Computed values

formula & symmetry & system & theory & remark & ¹⁷O hyperfine coupling (A$_{xx}$ + A$_{yy}$ + A$_{zz}$)/3 [MHz] & ¹⁷O axial hyperfine parameter b with A∥ = a + 2b [MHz] & e²qQ/h for ¹⁷O [MHz] & net spin within the atom's Voronoi cell [electrons] \\
\hline
monoclinic HfO2 & P21/c & In on Hf's site next to a vacancy of O, charge 0, spin 1/2, on the O site with 3 Hf at a mean 2.08 Å, about C1 symmetry, nucleus: O with 2 Hf at 1.99 to 2.03 Å and 1 In at 2.21 Å, 2.21 Å from the atom with the most spin & PBEsol on HSE06 geometries & this charge is never the stable one & -33.4 & -12.2 & -1.99 & 0.086 \\
low quartz (SiO$_2$) & - & substitutional arsenic impurity at the silicon site paired with a substitutional germanium impurity at the silicon site, charge 0, spin 1/2, about C1 symmetry, nucleus: O with 1 Ge at 1.75 Å and 1 As at 1.86 Å, 1.86 Å from the atom with the most spin & PBEsol on HSE06 geometries & this charge is never the stable one & -79.2 & -46.8 & 6.60 & 0.280 \\